{"formula": "near-interface trivalent silicon (two Si back bonds, one O back bond), HfSiO₄ on Si(001)", "case": "0.7 Å into the Si from interface 1, the upper (001) face of Si against HfSiO4, total charge 0, reaction: Si• + HF → Si-F + H", "xc": "HISS + transition-state theory with a kT/h prefactor", "remark": "one path at one site in one model; the released atom ends up bonded, not free; not checked against measurements", "log10(k_forward [s⁻¹]), ZPE included, at 125 °C": -0.3, "log10(k_forward [s⁻¹]), ZPE included, at 400 °C": 5.3, "common logarithm of the zero-point-corrected back-reaction rate in s⁻¹ at 125 °C": -12.6, "common logarithm of the zero-point-corrected back-reaction rate in s⁻¹ at 400 °C": -2.0}
{"formula": "Rh(acac)(CO)₂(ads) → Rh(acac)(CO)(ads) + CO(ads) on Rh(111) at a precoverage of 11.4 Al nm⁻²", "case": "1.57 nm² cell, acac: acetylacetonate", "xc": "rev-vdW-DF2", "remark": "the layer has a lower arrangement that the search missed; the surface itself rearranges; the search may have missed a lower arrangement of the layer", "length of the breaking Rh-C bond in the transition state [angstrom]": 2.60, "magnitude of the imaginary vibrational wavenumber at the saddle point, slab kept rigid [cm⁻¹]": 106, "Bader charge on the adsorbate in the transition state (net) [e]": -4.12, "ZPE correction to Ea,fwd [eV]": -0.03}
{"formula": "an O vacancy near the interface of amorphous SiO2 on β-Ga2O3(-201)", "case": "1.7 Å into the β-Ga2O3 from interface 2, at a site bonded to 3 Ga", "xc": "r2SCAN meta-GGA", "remark": "one site in one model; shallow levels aren't counted; a nearby site is lower; a lower state of another sort isn't counted", "stable charge state at EF = VBM of β-Ga₂O₃ [e]": 2, "favoured charge state q at EF = E_CBM of β-Ga₂O₃ [e]": 0.00}
{"formula": "amorphous In-Ga-Zn oxide (In:Ga:Zn = 1:3:2)", "case": "O atom (neighbours Ga at 1.83 Å (which has 4 O), Ga at 1.88 Å (4 O), Zn at 2.03 Å (4 O)), defect-free, quenched sample 6, 1 eV broadening, energy scale calibrated to ZnO's measured peak", "xc": "r2SCAN with half a core hole", "remark": "such values missed their lab check; a learned potential made the glass", "O K-edge absorption threshold (taken at a cross-section of 0.25 Mb) [eV]": 533.01, "centre of gravity of the oxygen K-edge X-ray absorption spectrum over 528–548 eV [eV]": 538.96, "O K-edge XANES peak energy (peak 1 of 2) [eV]": 535.0, "O K-edge NEXAFS peak energy (2nd peak out of 2) [eV]": 537.5}
{"formula": "α-quartz SiO₂", "sg": "P3₂21", "case": "Liᵢ-Ga_Si, charge -1, spin 1/2, about C1 symmetry, nucleus: O with 1 Si at 1.58 Å, 1 Li at 1.82 Å and 1 Ga at 2.01 Å, 2.01 Å from the atom with the most spin", "xc": "DD-PBE0 on HSE06 geometries", "remark": "this charge is never the stable one", "¹⁷O isotropic hyperfine coupling constant [MHz]": -28.3, "¹⁷O dipolar hyperfine coupling T (A∥ = a_iso + 2T) [MHz]": -1.36, "quadrupolar coupling constant χ of oxygen-17 [MHz]": -4.26, "integrated spin magnetization in the atom's Voronoi volume [electrons]": 0.011}
{"formula": "ZnF2(110) with one added ZnF2 unit", "case": "ligand transfer F* + AlCl(CH3)2 → CH3* + AlFCl(CH3), which hands CH3 to the added Zn atom (originally bonded to 5 F), 1.65 nm² cell", "xc": "r2SCAN+rVV10", "remark": "this method missed its lab check on barriers; a higher saddle may lie on the way; a more strongly bound state lies off this path; a surface atom is also pulled from its site", "effective activation energy Ea,eff (largest uphill climb from any state to a later one, desorption included) [eV]": 2.17}
{"formula": "SiH₃Cl adsorbed on Si-terminated NbSi₂(101̄2) precovered with 6.5 Br per nm²", "case": "cell cross-section 1.53 nm^2", "xc": "r2SCAN+rVV10//rev-vdW-DF2", "remark": "the same calculation in rev-vdW-DF2 missed its lab check on clean surfaces; the surface itself rearranges", "adsorption energy E_ads (negative = bound) [eV]": -0.31}
{"formula": "SiH₂I₂* dissociation to SiHI₂* + H* on the (111) face of Si-terminated NiSi₂ carrying 1.7 PF₃ per nm²", "case": "cell cross-section 1.15 nm^2", "xc": "RPBE//rev-vdW-DF2", "remark": "it binds differently on the clean surface", "difference in gas-referenced transition-state energy between the covered and clean surfaces (covered − clean) [eV]": -0.05}
{"formula": "C", "sg": "Fd-3m", "case": "interstitial Cu, charge -2, 1 unpaired electron, no free-carrier scattering, 1e20 defects/cm³", "xc": "HSE06 (partly with r2SCAN force constants) + T-matrix and Boltzmann transport", "remark": "the same calculation in r2SCAN missed its lab check on dopants that give free carriers; leaves out scattering by the defect's spin or reorientation; from a small supercell, whose images affect the defect strongly", "loss of lattice thermal conductivity (LTC) at 300 K [%]": 86, "additional thermal resistivity at 300 K [m K/kW]": 2.3}
{"formula": "the gas-phase dissociative ionization e⁻ + Ir(NMe2) → Ir + NMe2⁺ (rearranged) + 2 e⁻", "xc": "ωB97M-V//ωB97X-D3(BJ)", "remark": "not checked against measurements", "reaction threshold energy from thermochemistry at 0 K [eV]": 8.49}
{"formula": "[GeF₂(OH)₄]²⁻ + 2 H⁺ + 2 e⁻ ⇌ [GeOF₂]²⁻ + 3 H₂O couple in water", "xc": "ωB97M-V/C-PCM//B3LYP-D4 with no outer waters", "remark": "the same calculation in ωB97M-V/SMD missed its lab check", "standard redox potential (vs. SHE) [V]": -0.48}
{"formula": "TiC", "sg": "Fm3̄m", "case": "vanadium replacing Ti", "xc": "PBEsol on r2SCAN geometries", "remark": "not checked against measurements", "V impurity formation energy, referenced to bulk V and bulk Ti [eV]": 0.66}
{"formula": "Nb_3 adsorbed on pristine rutile TiO₂(110)", "case": "best structure from the search, no reaction with the substrate", "xc": "r2SCAN+rVV10", "remark": "this method missed its lab check; rests on an intact structure that is metastable against reacting with the surface; depends on the slab's thickness", "energy released per atom when isolated adatoms aggregate into the cluster (positive if exothermic) [eV]": 0.40, "binding energy of one atom to the rest of the adsorbed cluster, relative to an isolated adatom (positive if bound) [eV]": 0.47, "ΔE per atom relative to bulk metal [eV]": 1.63, "per-atom atomisation energy of the adsorbed cluster into gas-phase atoms, leaving the clean slab [eV]": 5.13}
{"formula": "W-substituted R3m InGaZnO₄ (In-site fraction 4%, dopant density 4.9×10²⁰ cm⁻³)", "case": "layered host with Ga and Zn in separate planes, neutral periodic dopants, undoped r2SCAN lattice kept, Wyckoff site symmetry 3m, no SOC", "xc": "r2SCAN meta-GGA", "remark": "not checked against measurements; dopant states pin the Fermi level, so the carrier count is an estimate", "conduction electron group velocity as a fraction of the undoped band's at the filling level for one electron per dopant atom, corrected for folding by the dopant superlattice": 0.98, "spectral weight of the unfolded conduction band at the level corresponding to one electron per dopant [%]": 96, "projection of the conduction band onto W atoms at the Fermi energy for one electron per dopant atom [%]": 2.9, "projection of the pristine host conduction band onto the atom the dopant replaces, at the Fermi energy assuming one electron per dopant [%]": 1.2}
{"formula": "the fourth transition state in the aqueous cleavage of the Si-N bond of Si(NH2)2(OH)-NHSiH3 (a cluster model of silicon nitride) by water", "case": "6 further explicit waters, in pure water, associative path; at this point: H transfer", "xc": "B3LYP-D4/C-PCM", "length of the Si–N bond to the leaving group [angstrom]": 1.884, "imaginary-mode frequency νi (magnitude) [cm⁻¹]": 933}
{"formula": "diffusion of the pair of substitutional S and a vacancy on Si sites along the coincidence interface of C54 TiSi2(001) with two sheets of graphene", "case": "matched at 1:4 surface cells, rotated by 0.1°, graphene strained by -2.8% and -3.4%, with a the shortest axis and c the longest", "xc": "rev-vdW-DF2", "remark": "the same calculation in r2SCAN missed its lab check; an idealized interface", "E_seg relative to the same defect in bulk TiSi₂ (negative = bound) [eV]": -2.67}
{"formula": "interstitially incorporated C close to where the SiO₂ film meets the 4H-SiC(11̄00) substrate", "case": "d = 6.2 Å into 4H-SiC (interface 2), q = +2: 1 C + 2 Si bonded, q = -2: 4 Si bonded", "xc": "TASK", "remark": "one site in one model; its depth differs with its charge; the same calculation in HSE06 missed its lab check", "effective correlation energy U for defect charge q = 0 [eV]": 0.70}
{"formula": "4H-SiC", "sg": "P63mc", "case": "Sc on Si's site next to interstitial C, 4H polytype, charge 0, spin 1/2, on the quasi-cubic site of Si, about Cs symmetry, nucleus: Si with 4 C at 1.75 to 1.86 Å, 2.82 Å from the atom with the most spin", "xc": "r2SCAN on HSE06 geometries", "integrated spin magnetization in the atom's Voronoi volume [electrons]": 0.056}
{"formula": "the product complex of the gas-phase ligand exchange CoCl2 + AlI3 → CoClI + AlClI2", "case": "quartet", "xc": "ωB97X-D3(BJ)", "net spin population (α − β) on the first reactant moiety": 2.74}
{"formula": "Si", "case": "S_Si-Bi_Si, charge 0, spin 1/2, about Cs symmetry, nucleus: Si with 1 S at 2.33 Å and 3 Si at 2.33 to 2.35 Å, with the most spin, mean of 2 alike", "xc": "HSE06 hybrid DFT", "remark": "probably depends on the cell's size; the isotropic part lacks core polarization", "²⁹Si a_iso [MHz]": -30.4, "²⁹Si dipolar hyperfine coupling T (A∥ = a_iso + 2T) [MHz]": -10.7}
{"formula": "the aqueous cleavage of the Ge-O bond of Ge(GeH3)3-OGeH3 (a cluster model of germanium's native oxide) by HF with H3O⁺", "case": "3 further explicit waters, etchant at 1 mol/L, its parts already together, associative path", "xc": "r2SCAN-D4/SMD//B3LYP-D4", "remark": "this method missed its lab check; the change with temperature is unreliable", "log10 of the per-bond transition state theory rate in s⁻¹ at 80 °C with 1 M preformed etchant complex": 8.3}
{"formula": "Mo₃Si", "sg": "Pm3̄n", "case": "copper impurity atoms dissolved, chemical potentials bounded by the elemental phases or spontaneous vacancy formation, competing compounds not considered", "xc": "optB86b-vdW on r2SCAN geometries", "remark": "not checked against measurements", "Q_int (equilibrium, Mo-rich, from the most stable site) [eV]": 5.87, "Q_int (equilibrium, Si-rich, from the most stable site) [eV]": 4.65}
{"formula": "reaction CoCp2* → Co(Cp)* + (Cp)* on Co/Si-terminated CoSi(100) precovered with 1.9 (Cp) per nm²", "case": "cell cross-section 1.56 nm^2", "xc": "r2SCAN+rVV10//rev-vdW-DF2", "remark": "the same calculation in rev-vdW-DF2 missed its lab check on clean surfaces' barriers; the energy of spin polarization is rev-vdW-DF2's; a lower path may have been missed; DFT didn't follow the whole path; the slab's lower magnetic state isn't used; may be off by tenths of an eV, from the treatment of spin", "activation barrier relative to the adsorbed reactant [eV]": 1.80}
{"formula": "gas-phase dissociation AsH(OiPr)2⁻ → AsH(OiPr) + OiPr⁻", "xc": "ωB97M-V//ωB97X-D3(BJ)", "remark": "not checked against measurements", "reaction energy for dissociation at 0 K [eV]": 1.49}
{"formula": "gas-phase ligand exchange Sn(N(CH₃)₂)4 + Si₂H₆ → SnH(N(CH₃)₂)3 + CH₃N(CH₃)SiH₂SiH₃", "xc": "PW6B95-D3(BJ)//ωB97X-D3(BJ)", "remark": "not checked against measurements", "activation enthalpy ΔH‡ at 298 K for the singlet pathway from isolated reactants [kJ mol⁻¹]": 21.4}
{"formula": "a-SiOₓ (x = 1.5, Si₄₄O₆₆ model)", "case": "reaction Si-O + HCl → Si-Cl + H-O of one molecule with one Si-O bond, single site selected for low ETS, d(Si–O) = 1.66 Å, θ(Si–O–Si) = 121°, attacked Si bonded to 3 O + 1 Si, leaving O to 2 Si", "xc": "r2SCAN+rVV10", "remark": "the glass is a bond-switching model", "calculated supercell bandgap at the Γ point prior to insertion of the molecule [eV]": 3.04, "calculated Eg (supercell, Γ, pre-reaction complex) [eV]": 3.06, "calculated cell bandgap at the Γ point after the reaction [eV]": 2.95}
{"formula": "gas-phase dissociative ionization e⁻ + Ti(NHMe)(NMe2)3 → Ti(NHMe)(NMe2)2 + NMe2⁺ (rearranged) + 2 e⁻", "xc": "r2SCAN-D4//ωB97X-D3(BJ)", "remark": "not checked against measurements", "reaction threshold energy from thermochemistry at 0 K [eV]": 9.29}
{"formula": "CH₃OH* → CH₃* + OH* on CO-precovered Ru(0001) (9.8 CO/nm²)", "case": "cell cross-section 1.02 nm^2", "xc": "optB88-vdW//rev-vdW-DF2", "remark": "not checked against measurements", "ΔEr (each adsorbed species calculated separately) [eV]": -0.21}
{"formula": "interstitial tin impurity in amorphous hydrogenated silicon-rich nitride (SiN:H, 13% H)", "case": "in the 0 charge state, mean over the most stable site of each cell", "xc": "r2SCAN meta-GGA", "remark": "not checked against measurements; the glass is a bond-switching model", "E_sol vs. bulk Sn [eV]": 1.52, "incorporation energy relative to an isolated Sn atom [eV]": -1.61}
{"formula": "4H-SiC (P63mc) at a substitutional Zn doping level of 7.6×10²⁰/cm³ (1.56% of Si lattice sites)", "case": "neutral dopant array, 4 C nearest neighbours, h site, unrelaxed cell (undoped r2SCAN lattice), site symmetry 3m", "xc": "r2SCAN meta-GGA", "remark": "not checked against measurements; another form is close in energy, and other methods may prefer it", "average linear lattice strain if the cell were allowed to relax [%]": 0.119, "lattice strain Δc/c₀ at zero stress [%]": 0.148, "eigenstrain perpendicular to the c axis [%]": 0.105, "relative change in lattice parameter per unit dopant concentration [Å³]": 1.58, "calculated Eg(strained) − Eg(unstrained) for the dopant-induced lattice strain alone [eV]": -0.002}
{"formula": "reaction IrCp(CO)2* → Ir(cyclo[CCHCHCHCH])(CO)2* + H* on Ir(111) precovered with 5.6 CO per nm²", "case": "cell cross-section 1.61 nm^2", "xc": "rev-vdW-DF2", "remark": "this method missed its lab check on clean surfaces' barriers", "energy of the activated complex relative to the reactant in the gas phase [eV]": -1.85, "difference in gas-referenced transition-state energy between the covered and clean surfaces (covered − clean) [eV]": 1.01}
{"formula": "SiClI₂(ads) → SiClI(ads) + I(ads) on HfSi(210) (Si termination, b < c < a setting)", "xc": "rev-vdW-DF2", "remark": "not checked against measurements", "ΔEr (each adsorbed species calculated separately) [eV]": -0.29}